[DFT-LDA] Sr3Zr2O7 in the Ruddlesden-Popper structure, (001) film at 0% biaxial strain, space group Cmc21, the ideal Ruddlesden-Popper cell's axes a ≤ b (remark: not checked against measurements): average a-axis polar displacement of zirconium atoms = 0.020 Å, average polar displacement of Zr along b = 0.020 Å, site-averaged Zr polar displacement δ_c = 0.000 Å, ionic polarization P_ion (nominal charges) = 6.9 μC/cm2
[r²SCAN+rVV10] Ca3Zr2O7 in the Ruddlesden-Popper structure, SG Cmc21, stress = 0, ideal RP axes a ≤ b (remark: not checked against measurements): average a-axis polar displacement of zirconium atoms = 0.043 Å, average polar displacement of Zr along b = 0.043 Å, site-averaged Zr polar displacement δ_c = 0.000 Å, ionic polarization P_ion (nominal charges) = 15.3 μC/cm2
[r²SCAN+rVV10] Ca-substituted perovskite BaZrO3 (6 Ca on Ba sites per 8 formula units), one stress-free SQS supercell, P42mc symmetry, a_pc ≤ b_pc ≤ c_pc (remark: not checked against measurements; the perovskite cell's tilts and polarity may come from its cation order; includes local shifts around the defects): average a-axis polar displacement of zirconium atoms = 0.077 Å, average polar displacement of Zr along b = 0.000 Å, site-averaged Zr polar displacement δ_c = 0.000 Å
[DFT-LDA] Ca-substituted perovskite SrZrO3 (4 Ca on Sr sites per 8 formula units), single SQS cell, stress σ = 0, SG Pm, pseudocubic setting with a ≤ b ≤ c (remark: not checked against measurements; the perovskite cell's tilts and polarity may come from its cation order; includes local shifts around the defects): average a-axis polar displacement of zirconium atoms = 0.000 Å, average polar displacement of Zr along b = 0.007 Å, site-averaged Zr polar displacement δ_c = 0.007 Å